Computed values

Within rev-vdW-DF2, the (301) surface of cubic cobalt monosilicide (P2$_{1}$3) (outer planes as cut: Si/Si/Si2/Co at depths of 0.0/0.1/0.3/0.6 Å) (remark: not checked against measurements) is found to have an E$_{surf}$ (at mid-range chemical potentials) of 2.29 J/m^2, an E$_{surf}$ (Si-poor limit) of 2.51 J/m^2 and an E$_{surf}$ (Si-rich limit) of 2.07 J/m^2. Within rev-vdW-DF2, the (010) surface of orthorhombic iridium monosilicide (Pnma) (axes: 5.6 × 3.3 × 6.3 Å) (remark: not checked against measurements) is found to have an E$_{surf}$ of 2.13 J/m^2. an unsupported (111) nanosheet comprising 5 cationic layers of m-ZrO$_{2}$ (P21/c) (with 6 H2O taken up on each face per 49 Å² cell) was studied in r2SCAN+rVV10 (remark: this method missed its lab check), where its E$_{surf}$ (mean of both faces, relative to the crystal and free H2O at 0 K) equals -0.67 J/m^2 and its binding energy per adsorbed H$_{2}$O relative to the pristine film (negative for favorable binding) equals -1.150 eV. a free-standing SnO$_{2}$(101) thin film (rutile, P42/mnm, 6 cation layers) (at -2% biaxial strain, bare) was studied in r2SCAN on r2SCAN+rVV10 geometries (remark: not checked against measurements), where its E$_{surf}$ (mean of both faces, relative to the equally strained crystal) equals 1.66 J/m^2, its energy relative to the bulk rutile (P42/mnm) phase without strain equals 490.8 meV per cation, its energy of the equally strained crystal that it was cut from relative to the bulk rutile (P42/mnm) phase without strain equals 39.3 meV per cation and its vacuum-level difference ΔE$_{vac}$ between the two sides (absolute value) equals 0.00 eV. a free-standing (112) film of 8 cation layers cut from tetragonal (P42/nmc) HfO2 (indexed on a 3.6 × 3.6 × 5.2 Å cell, at +1.5% biaxial strain, bare) was studied in r2SCAN on r2SCAN+rVV10 geometries (remark: not checked against measurements; it may have no barrier to the lower form; only metastable), where its E$_{surf}$ (mean of both faces, relative to the equally strained crystal) equals 1.81 J/m^2, its E − E$_{bulk}$(monoclinic P21/c, unstrained) equals 684.9 meV per cation and its vacuum-level difference ΔE$_{vac}$ between the two sides (absolute value) equals 0.80 eV. Within one-shot HSE06 on r2SCAN+rVV10 orbitals and geometries, a free-standing (110) slab of tetragonal (P42/nmc) Hf$_{0.5}$Zr$_{0.5}$O$_{2}$ with 6 cation layers (indexed on a 3.6 × 3.6 × 5.2 Å cell, Hf and Zr in alternate planes, at +1.5% biaxial strain, bare, held to its symmetry) (remark: not checked against measurements; keeps its phase only while its symmetry is held) is found to have an E$_{surf}$ (mean of both faces, relative to the equally strained crystal) of 1.91 J/m^2 and an E − E$_{bulk}$(monoclinic P21/c, unstrained) of 683.6 meV per cation. The (101) surface of NiSi (Pnma) (outer planes as cut: Si/Ni/Ni/Ni2 at depths of 0.0/0.1/0.2/1.6 Å, axes: 5.2 × 3.4 × 5.6 Å) was studied in optB88-vdW//rev-vdW-DF2 (remark: not checked against measurements), where its E$_{surf}$ (at mid-range chemical potentials) equals 2.23 J/m^2. When Cu (Fm-3m) is measured, the mean surface energy is 1.67 J/m² (solid-vapour, used for boundary data at 1065 C). Within r2SCAN+rVV10 on rescaled PBEsol geometries, the (775) surface of cubic copper (Fm$\bar{3}$m) (unreconstructed, vicinal to (111)) (remark: not checked against measurements) is found to have an E$_{surf}$ of 1.94 J/m^2.